Simulation summary

r2SCAN meta-GGA gives BaLuCuNiO₅ (space group P4mm) a R(589 nm) of 43.78 %, a refractive index at 589 nm of 1.369, an absorption index k at 589 nm of 2.032, a refractive index at 193 nm of 2.003 and an absorption index k at 193 nm of 0.561. r2SCAN meta-GGA predicts that ScNiAl₂ (space group Cmcm) has a R(589 nm) of 54.36 %, a refractive index at 589 nm of 2.908, an absorption index k at 589 nm of 3.196, a refractive index at 193 nm of 1.334 and an absorption index k at 193 nm of 2.405. r2SCAN meta-GGA predicts that Cu2ZnSnS4 (space group Ama2) has a R(589 nm) of 22.62 %, a refractive index at 589 nm of 2.646, an absorption index k at 589 nm of 0.620, a refractive index at 193 nm of 2.476 and an absorption index k at 193 nm of 1.690. In the lab, Cu2ZnSnS4 (I-4) shows a refractive index of 2.812 (at 619.9 nm, 300 K, spectroscopic ellipsometry). r2SCAN meta-GGA gives TiAg₅ (space group P4/mmm) a R(589 nm) of 64.54 %, a refractive index at 589 nm of 1.798, an absorption index k at 589 nm of 3.528, a refractive index at 193 nm of 1.082 and an absorption index k at 193 nm of 1.563. DFT (PBEsol) predicts that PdPtCu2O4 (space group P2/m) (-3% uniaxial strain along [001]) (remark: doubtful) has a R(589 nm) of 66.62 %, a refractive index at 589 nm of 1.185 and an absorption index k at 589 nm of 3.070. DFT (PBEsol) gives Pd₄Cu₅ (space group C2/m) a R(589 nm) of 64.32 %, a refractive index at 589 nm of 2.057, an absorption index k at 589 nm of 3.704, a refractive index at 193 nm of 0.962 and an absorption index k at 193 nm of 1.603. r²SCAN+rVV10 gives Sc2CuGeO5 (space group P3m1) a R(589 nm) of 14.14 %, a refractive index at 589 nm of 2.142, an absorption index k at 589 nm of 0.327, a refractive index at 193 nm of 2.637 and an absorption index k at 193 nm of 1.265. r2SCAN meta-GGA gives Cu₂InAlSe₄ (space group Aem2) a R(589 nm) of 25.51 %, a refractive index at 589 nm of 2.741, an absorption index k at 589 nm of 0.851, a refractive index at 193 nm of 2.422 and an absorption index k at 193 nm of 1.958. rev-vdW-DF2 predicts that HfZrTaSe₆ (space group R3) has a R(589 nm) of 36.85 %, a refractive index at 589 nm of 2.096, an absorption index k at 589 nm of 1.921, a refractive index at 193 nm of 1.804 and an absorption index k at 193 nm of 2.104. r2SCAN meta-GGA gives Ba₂Mg₅Si₃ (space group P4mm) a R(589 nm) of 47.18 %, a refractive index at 589 nm of 3.700, an absorption index k at 589 nm of 2.436, a refractive index at 193 nm of 0.662 and an absorption index k at 193 nm of 1.790. r2SCAN meta-GGA predicts that WMn₂Ge (space group P4/mmm) (under biaxial strain of +2.25% in the (001) plane, other dimensions fixed) has a R(589 nm) of 64.03 %, a refractive index at 589 nm of 4.264, an absorption index k at 589 nm of 4.440, a refractive index at 193 nm of 1.503 and an absorption index k at 193 nm of 2.824. DFT (PBEsol) gives RbIrF₆ (space group R-3m) (remark: doubtful: two programs disagree under PBEsol) a R(589 nm) of 9.926 %, a refractive index at 589 nm of 1.920, a refractive index at 193 nm of 2.309 and an absorption index k at 193 nm of 0.332.